Computed values

Formula, Symmetry, System, Method, Result, experiment
hexagonal Zr3Ru3P2S, P-62m, -, PBE, formation energy -1.0 eV/atom, -
monoclinic K3AlH6 (potassium hexahydridoaluminate), P21/c, -, PBE, calculated least direct gap 2.92 eV, -
Na6(SO4)2S, Fm-3m, -, r²SCAN+rVV10, net magnetic moment 0.0 μB/atom, -
alpha-silver metavanadate, C2/c, -, r²SCAN, formation energy -1.8 eV/atom, -
hexagonal KBiCl2F6, P63/mmc, -, r²SCAN, net magnetic moment 0.0 μB/atom, -
rhombohedral LiGeP, R-3m, -, rev-vdW-DF2, formation energy -0.3 eV/atom, -
Mn3Fe2O2F8, Pnnm, -, r²SCAN+U, volume 12 Å³/atom, -
monoclinic Ba2PrBiO6, P21/c, -, PBE, volume 17 Å³/atom, -
monoclinic BaAg2TiSe4, P2, -, r²SCAN, formation energy -1.1 eV/atom, -
BaYCuCoO5, P4/mmm, -, r²SCAN+rVV10, density 6.44 g/cm³; cohesive energy 5.64 eV/atom; states at Fermi level 0.225 per eV per atom, -
tetragonal PdPtSi, P4/nmm, treated as non-magnetic, r²SCAN, density 12.12 g/cm³; cohesive energy 5.48 eV/atom; states at Fermi level 0.146 per eV per atom, -
hexagonal LiZrPb, P63/mmc, -, r²SCAN, formation energy -0.4 eV/atom, -
Li15Mn7SbO24, C2, -, r²SCAN+U, density 4.09 g/cm³, -
1T-ZrSe2, P-3m1, -, r²SCAN+rVV10, density 5.38 g/cm³; energy above competing phases -127 meV/atom; cohesive energy 5.36 eV/atom, "density = 5.47 g/cm³, cohesive energy = 5.09 eV per atom (heats of formation)"
orthorhombic Sc3RhC4, Immm, -, r²SCAN, density 5.12 g/cm³; energy above competing phases -23 meV/atom; cohesive energy 6.61 eV/atom; states at Fermi level 0.31 per eV per atom, -
tetragonal Al4SiP2S, I-42m, -, HSE06+D3, net magnetic moment 0.0 μB/atom, -